First-principles data

- Cu (Fm-3m), W-H pair (W on Cu's site and interstitial H), 108-site supercell, 1.88 Å apart, sharing 4 host neighbours, H beside 5 Cu: DFT (r2SCAN) shortest H-Cu distance 1.83 Å